Relaxed structures from a DFT study of Mg at the coincidence interface of Ir(111) with Al-terminated α-Al2O3(0001)

They can include metastable forms and reference structures, such as a clean host or a free molecule. Learned potentials proposed many of the starting structures, and made any amorphous part.

A slab (Al32Ir71MgO48), relaxed in r2SCAN with the first 28 atoms held:
152
Lattice="8.1561 4.7089 0 -8.1561 4.7089 0 0 0 33.25" pbc="T T F"
O 1.308 0.858 13.185
O 0.092 3.149 13.185
O 2.684 3.057 13.185
O -2.77 3.213 13.185
O 5.386 3.213 13.185
O -1.394 5.411 13.185
O 6.762 5.411 13.185
O -3.986 5.504 13.185
O 4.17 5.504 13.185
O 1.308 5.567 13.185
O 2.684 7.766 13.185
O 0.092 7.858 13.185
Al -1.357 2.355 13.699
Al -5.436 4.709 13.699
Al 2.721 4.709 13.699
Al -1.357 7.064 13.699
Ir 1.307 0.819 15.738
Ir 2.719 3.075 15.738
Ir -2.771 3.173 15.738
Ir 0.058 3.17 15.738
Ir 5.385 3.173 15.738
Ir -1.359 5.43 15.738
Ir 6.797 5.43 15.738
Ir -4.02 5.525 15.738
Ir 1.307 5.528 15.738
Ir 4.136 5.525 15.738
Ir 2.719 7.784 15.738
Ir 0.058 7.879 15.738
Al 0.002 0 6.497
Al -4.076 2.355 6.497
Al 4.08 2.355 6.497
Al 0.002 4.709 6.497
O 2.613 1.553 6.673
O 0.041 1.671 6.673
O 1.429 3.84 6.673
O -1.465 3.908 6.673
O 6.691 3.908 6.673
O -4.037 4.026 6.673
O 4.119 4.026 6.673
O -2.649 6.194 6.673
O 5.508 6.194 6.673
O 2.613 6.262 6.673
O 0.041 6.38 6.673
O 1.429 8.549 6.673
Al -1.357 2.355 7.565
Al -5.435 4.709 7.565
Al 2.721 4.709 7.565
Al -1.357 7.064 7.565
Al 1.361 2.355 7.829
Al -2.717 4.709 7.829
Al 5.439 4.709 7.829
Al 1.361 7.064 7.829
O -1.354 0.888 8.834
O -2.629 3.085 8.834
O -0.089 3.091 8.834
O -5.432 3.243 8.834
O 2.724 3.243 8.834
O -6.707 5.44 8.834
O -4.167 5.445 8.834
O 1.449 5.44 8.834
O 3.989 5.445 8.834
O -1.354 5.597 8.834
O -2.629 7.794 8.834
O -0.089 7.8 8.834
Al 0.002 0 9.714
Al -4.076 2.355 9.715
Al 4.08 2.355 9.715
Al 0.002 4.709 9.715
Al -1.357 2.355 10.163
Al -5.435 4.709 10.163
Al 2.721 4.709 10.163
Al -1.357 7.064 10.163
O 0.006 1.463 11.034
O 2.811 1.628 11.034
O -4.072 3.817 11.034
O 4.085 3.817 11.034
O -1.267 3.982 11.034
O 1.266 3.974 11.034
O 6.889 3.982 11.034
O 0.007 6.171 11.034
O -2.812 6.329 11.034
O 2.812 6.337 11.034
O 5.344 6.329 11.034
O 1.266 8.683 11.034
Al 1.361 2.355 12.015
Al -2.717 4.71 12.015
Al 5.439 4.709 12.015
Al 1.361 7.064 12.015
Al 0.002 0 12.284
Al -4.076 2.355 12.284
Al 4.08 2.355 12.284
Al 0.002 4.709 12.284
Ir -4.079 2.355 17.947
Ir -1.357 2.354 17.915
Ir -5.437 4.711 17.913
Ir 0.001 4.707 17.947
Ir 2.72 4.711 17.917
Ir -4.08 7.061 17.946
Ir -1.36 7.063 17.915
Ir 1.363 2.353 17.954
Ir -2.714 4.707 17.958
Ir 5.439 4.708 17.955
Ir 1.362 7.064 17.955
Ir -0.002 9.415 17.95
Ir -2.717 1.571 20.129
Ir 0.002 1.569 20.134
Ir -6.795 3.926 20.134
Ir -4.077 3.926 20.134
Ir -1.351 3.921 20.144
Ir 1.363 3.925 20.133
Ir 4.077 3.924 20.134
Ir -5.435 6.278 20.145
Ir -2.718 6.279 20.134
Ir 0.001 6.279 20.13
Ir 2.721 6.285 20.145
Ir -1.362 8.63 20.143
Ir -1.352 0.793 22.371
Ir 1.364 0.787 22.378
Ir -2.725 3.14 22.371
Ir 0 3.142 22.363
Ir 2.722 3.137 22.378
Ir 5.443 3.142 22.363
Ir -4.077 5.496 22.379
Ir -1.361 5.502 22.37
Ir 1.358 5.487 22.371
Ir 4.085 5.487 22.371
Ir 0.012 7.849 22.372
Ir 2.721 7.845 22.363
Ir 1.382 2.343 24.612
Ir 4.061 2.344 24.611
Ir -1.356 2.366 24.562
Ir -8.139 4.717 24.592
Ir -5.435 4.732 24.605
Ir -2.731 4.717 24.594
Ir -0.007 4.703 24.565
Ir 2.721 4.692 24.589
Ir 5.448 4.702 24.567
Ir -1.359 7.074 24.562
Ir 1.372 7.059 24.568
Ir 4.07 7.059 24.565
Ir -0.035 1.559 26.74
Ir -4.047 3.899 26.739
Ir -1.347 3.919 26.749
Ir 1.355 3.963 26.74
Ir 4.088 3.963 26.74
Ir -2.678 6.268 26.739
Ir 2.721 6.289 26.749
Ir -1.365 8.628 26.748
Ir 1.335 8.609 26.739
Ir -2.714 1.571 26.753
Ir 0.003 6.281 26.753
Mg 2.722 1.572 27.261

A slab (Al32Ir71MgO48), relaxed in r2SCAN with the first 28 atoms held:
152
Lattice="8.1561 4.7089 0 -8.1561 4.7089 0 0 0 33.25" pbc="T T F"
O 1.308 0.858 13.185
O 0.092 3.149 13.185
O 2.684 3.057 13.185
O -2.77 3.213 13.185
O 5.386 3.213 13.185
O -1.394 5.411 13.185
O 6.762 5.411 13.185
O -3.986 5.504 13.185
O 4.17 5.504 13.185
O 1.308 5.567 13.185
O 2.684 7.766 13.185
O 0.092 7.858 13.185
Al -1.357 2.355 13.699
Al -5.436 4.709 13.699
Al 2.721 4.709 13.699
Al -1.357 7.064 13.699
Ir 1.307 0.819 15.738
Ir 2.719 3.075 15.738
Ir -2.771 3.173 15.738
Ir 0.058 3.17 15.738
Ir 5.385 3.173 15.738
Ir -1.359 5.43 15.738
Ir 6.797 5.43 15.738
Ir -4.02 5.525 15.738
Ir 1.307 5.528 15.738
Ir 4.136 5.525 15.738
Ir 2.719 7.784 15.738
Ir 0.058 7.879 15.738
Al 0.002 0 6.497
Al -4.076 2.355 6.497
Al 4.08 2.355 6.497
Al 0.002 4.709 6.497
O 2.613 1.553 6.673
O 0.041 1.671 6.673
O 1.429 3.84 6.673
O -1.465 3.908 6.673
O 6.691 3.908 6.673
O -4.037 4.026 6.673
O 4.119 4.026 6.673
O -2.649 6.194 6.673
O 5.508 6.194 6.673
O 2.613 6.262 6.673
O 0.041 6.38 6.673
O 1.429 8.549 6.673
Al -1.357 2.355 7.565
Al -5.435 4.709 7.565
Al 2.721 4.709 7.565
Al -1.357 7.064 7.565
Al 1.361 2.355 7.829
Al -2.717 4.709 7.829
Al 5.439 4.709 7.829
Al 1.361 7.064 7.829
O -1.354 0.888 8.834
O -2.629 3.085 8.834
O -0.089 3.091 8.834
O -5.432 3.243 8.834
O 2.724 3.243 8.834
O -6.707 5.439 8.834
O -4.167 5.445 8.834
O 1.449 5.44 8.834
O 3.989 5.445 8.834
O -1.354 5.597 8.834
O -2.629 7.794 8.834
O -0.089 7.8 8.834
Al 0.002 0 9.714
Al -4.076 2.355 9.714
Al 4.08 2.355 9.714
Al 0.002 4.709 9.714
Al -1.357 2.355 10.163
Al -5.436 4.709 10.163
Al 2.721 4.709 10.163
Al -1.357 7.064 10.163
O 0.007 1.462 11.034
O 2.811 1.628 11.034
O -4.072 3.817 11.034
O 4.085 3.817 11.034
O -1.267 3.982 11.034
O 1.266 3.974 11.034
O 6.89 3.982 11.034
O 0.006 6.171 11.034
O -2.812 6.329 11.034
O 2.812 6.337 11.034
O 5.344 6.329 11.034
O 1.266 8.683 11.034
Al 1.361 2.355 12.015
Al -2.717 4.71 12.015
Al 5.44 4.71 12.015
Al 1.361 7.063 12.015
Al 0.002 0 12.284
Al -4.076 2.355 12.284
Al 0.002 4.709 12.284
Al -4.076 7.064 12.284
Ir 0 0.001 17.942
Ir -4.077 2.354 17.947
Ir -1.358 2.353 17.91
Ir -5.436 4.71 17.909
Ir 0.003 4.708 17.942
Ir 2.718 4.708 17.91
Ir -4.078 7.061 17.942
Ir -1.359 7.063 17.915
Ir 1.36 2.355 17.962
Ir -2.718 4.709 17.964
Ir 5.438 4.71 17.964
Ir 1.36 7.064 17.964
Ir -2.715 1.574 20.137
Ir 0.002 1.571 20.139
Ir -4.081 3.925 20.137
Ir -1.361 3.926 20.126
Ir 1.362 3.924 20.138
Ir 4.083 3.928 20.126
Ir -5.436 6.278 20.138
Ir -2.719 6.283 20.137
Ir -0.001 6.275 20.137
Ir 2.724 6.275 20.137
Ir -1.352 8.633 20.137
Ir 1.361 8.629 20.126
Ir -1.342 0.794 22.382
Ir -5.433 3.139 22.378
Ir -2.718 3.14 22.378
Ir -0.006 3.146 22.36
Ir 2.731 3.145 22.359
Ir -6.794 5.484 22.36
Ir -4.09 5.503 22.381
Ir -1.356 5.496 22.377
Ir 1.362 5.477 22.381
Ir 4.082 5.497 22.378
Ir -2.715 7.849 22.378
Ir 0.002 7.848 22.378
Ir 0.008 0.006 24.589
Ir -4.076 2.356 24.579
Ir -1.35 2.357 24.585
Mg 1.362 2.355 24.591
Ir 4.074 2.357 24.588
Ir -5.439 4.715 24.586
Ir -2.72 4.713 24.578
Ir 0.005 4.703 24.59
Ir 2.72 4.703 24.584
Ir 5.444 4.712 24.58
Ir -1.357 7.064 24.574
Ir 1.363 7.059 24.579
Ir -2.718 1.577 26.744
Ir -6.794 3.947 26.741
Ir -4.078 3.919 26.744
Ir -1.338 3.914 26.741
Ir 4.063 3.915 26.743
Ir -2.712 6.287 26.744
Ir -0.004 6.28 26.743
Ir 2.73 6.278 26.745
Ir -1.352 8.628 26.743
Ir 0.008 1.574 26.763
Ir 2.716 1.574 26.761
Ir 1.363 3.918 26.761
